First-principles data

Crystal; Symmetry; Case; Theory; Cell volume per atom [Å³ per atom]
orthorhombic intermetallic Ti3Al5; Pmmm, No. 47; +1% [100] uniaxial strain; DFT-PBEsol; 15.7